DFT results

(100) CoPt₃Si₈ surface (Pm3̄m, #221), without spin polarization
functional: r2SCAN
surface energy: 1.38 J/m²

AgAl₅S₈ (F4̄3m, #216)
functional: r2SCAN
density: 3.20 g/cm³
energy above competing phases: 27 meV/atom
cohesive energy: 4.30 eV/atom
measured: Ag0.5Al2.5S4 (alloy, spinel, Fd-3m): density = 3.26 g/cm³ (X-ray density)

Li₂ZnSnTe₄ (I4̄2m, #121), face: (0 0 1)
functional: r2SCAN
remark: with most of the surface rearranged
share of the equilibrium shape on {001}: 11 %

TlAgTi₄(PO₄)₆ (R3̄, #148)
functional: HSE06
volume: 12.9 Å³ per atom

HoTe3 (Cmcm)
functional: r2SCAN+D3
remark: 4f levels left out
theoretical band gap: 0.00 eV

(112̄) Ag₂HgSnSe₃S surface (Cm, #8)
functional: r2SCAN+rVV10
semilocal ionisation energy: 5.47 eV
semilocal electron affinity: 5.38 eV

(401̄) Co₂PdTa₄Se₁₂ surface (C2/m, #12), without spin polarization
functional: r2SCAN+rVV10
work function: 5.27 eV

GaPO4 (I-4), no spin
functional: r2SCAN
density: 3.07 g/cm³
cohesive energy: 5.24 eV/atom
measured: GaPO4 (trigonal, P3121): density = 3.567 g/cm³

BiInS₃ (Cmc2₁, #36)
functional: DD-RSH-CAM with spin-orbit coupling
theoretical excess of the least direct gap over the band gap by DD-RSH-CAM: 0.35 eV

CdAl₄As₄Se (R3m, #160)
functional: HSE06
complexity factor of the holes in HSE06: 1.0
hole mass in HSE06, in the lightest direction: 0.48 mₑ
hole mass in HSE06, in the heaviest direction: 2.68 mₑ
least vertical distance from the holes' band to the next, near its edge, in HSE06: 0.06 eV
assured complexity factor of the holes in HSE06: 1.0
assured density-of-states mass of the holes in HSE06: 0.65 mₑ

AgCdInS3 (I-42d), carriers: holes
functional: HSE06 with spin-orbit coupling where it matters, averaged at 300 K, over all directions
mean hole mass in HSE06: 0.92 mₑ

(110) ordered Cd₀.₂Zn₀.₈Te₀.₈S₀.₂ surface (Imm2, #44)
functional: r2SCAN+rVV10
surface energy: 0.62 J/m²

Zr2Mn3Ni (R-3m)
functional: r2SCAN
largest atomic moment: 3.23 μB
magnetisation: 0.90 T
size of the spin polarisation at Fermi level: 14 %
lead of parallel spins over the best other order: 37 meV per magnetic atom

TlAsO3 (R-3)
functional: G0W0 from r2SCAN
theoretical band gap by G0W0: 4.43 eV

BiP₅ (P1̄, #2)
functional: r2SCAN+rVV10
net magnetic moment: 0.00 μB per atom

Y2Ag (I4/mmm)
functional: r2SCAN
volume: 27.2 Å³ per atom